DFT results

| Compound | Space group | Theory | Computed gap between occupied and unoccupied bands at the sampled k-points (may overestimate the band gap, reported as 0 below 0.1 eV) [eV] |
|---|---|---|---|
| double perovskite Sr2CoTeO6 | - | PBE+U | 1.73 |
| CdMn2GeO5 | P4/nmm | PBE+U | 1.14 |
| MgNi3Si2O8 | P-3m1 | r²SCAN | 2.93 |
| Mn3CoF8 | P-4 | r²SCAN | 2.72 |
| Co6Hg3Al2 | P63/mcm | GGA-PBE | 0.00 |
| Sr4Mn2TlO9 | Fmm2 | PBE+U | 0.00 |
| beta-VSO5 | Pnma | PBE+U | 1.84 |
| Ag8VO6 | P63cm | r²SCAN | 0.00 |